First-principles data

We ran PET-MAD-S 1.6 (machine-learned potential) on Mg6CuZn [I4/mmm] and found that its heat of formation is 0.0 eV/atom.

We ran GGA-PBEsol on a neutral Li-on-As antisite in Li2BaAs2 [I4/mmm] (45-atom cell, from the pure elements) and found that its formation energy E_f is 1.7 eV.

We ran PET-MAD-S 1.6+D3(BJ) (machine-learned potential) on Mo3S3SeTe2 [Cm] and found that its bulk modulus B0 is 43 GPa.

We ran DFT-LDA on a two-dimensional crystal of Ca2HgI4 [R-3m, rhombohedral] (2-layer) and found that its cleaving energy is 0.1 J m-2.

When the (110) facet of Mn2GaGe [I4mm, tetragonal] (film 7.7 angstroms in thickness) is calculated with HSE03, the density of states within about 0.2 eV of the Fermi energy is 0.434 states/eV per atom, the spin polarization ratio near the Fermi energy is -39.83 % and the highest spin magnetic moment among all atomic sites is 4.179 μB.

We ran HSE12 on the (0001) facet of VRh3 [P63/mmc, hexagonal] (film 10.7 angstroms in thickness) (remark: doubtful: it includes the strain energy of another functional's geometry) and found that its specific surface energy is 2.6 J m-2.

We ran r²SCAN on a bromine atom occupying a tellurium lattice site (Br_Te) in KMgTlSiTe4 [I222, orthorhombic] (substitution level 1/16) and found that its energy of substitution is -0.2 eV.

We ran HSE on a bismuth atom occupying a tellurium lattice site (Bi_Te) in CsAuCdTe2 [C2/m, monoclinic] (substitution level 1/12) and found that its calculated maximum gap around the Fermi energy is 1.710 eV and its calculated energy of the lowest unoccupied state relative to the highest occupied state is 0.000 eV.